Computed values

formula, symmetry, system, method, remark, surface formation energy [J/m2]
tetragonal Al₂RuTc₄Mo₃, P4/mmm, (111)-oriented surface, DFT-PBEsol, -, 2.91
orthorhombic Be₂CuBS₄, Pnma, (001)-oriented surface, r2SCAN+rVV10, -, 0.60
cubic BiRbO₃, Pm-3m, (110)-oriented surface, DFT-r2SCAN, -, 0.81
monoclinic KNa₄C₂N₇, C2/m, (110)-oriented surface, DFT-r2SCAN, may be polar, 0.70
monoclinic NdBN₂, P2₁, (110)-oriented surface, r2SCAN+rVV10, -, 1.53
trigonal ScBiTeO₆, P-31c, (2-1-14)-oriented surface, DFT-r2SCAN, -, 0.96
La2O2Te, I4/mmm, (001) surface, DFT-r2SCAN, may be polar, 1.62
cubic AgMg₃, Pm-3m, (221)-oriented surface, DFT-PBEsol, -, 0.79